a C dangling bond (backed by three Si) near the interface of SiO2 on the polar faces of 4H-SiC (0.8 Å into the 4H-SiC from interface 2, the C face, (000-1), of 4H-SiC against SiO2, total charge 0, reaction: C• + H2S → C-SH + H) was studied in r²SCAN+rVV10 (remark: one path at one site in one model; the bonds that change differ from those named; the end is hardly a minimum; not checked against measurements), where its energy change from the isolated neutral dangling bond and gaseous H2S to the final state equals 2.17 eV.